{"formula": "orthorhombic In2Au4SbBi", "sg": "Cmme, No. 67", "xc": "DFT-HSE06", "remark": "doubtful: it includes the strain energy of another functional's geometry", "ΔE vs. Fmmm order [meV per atom]": 11.61}